DFT results

gaseous NiCl2(OH2), name: aquadichloronickel / ωB97M-V//ωB97X-D3(BJ) / contribution of nickel 3d atomic orbitals to the molecular orbital holding the excess electron in the dissociated anion 88 % / contribution of chlorine 3p atomic orbitals to the molecular orbital holding the excess electron in the dissociated anion 11 % / RMS radius of the excess-electron orbital in the fragmented anion 1.1 Å
gaseous NiCl2(NCMe), name: (acetonitrile)dichloronickel / ωB97M-V//ωB97X-D3(BJ) / contribution of nickel 3d atomic orbitals to the molecular orbital holding the excess electron in the dissociated anion 88 % / contribution of chlorine 3p atomic orbitals to the molecular orbital holding the excess electron in the dissociated anion 11 % / RMS radius of the excess-electron orbital in the fragmented anion 1.1 Å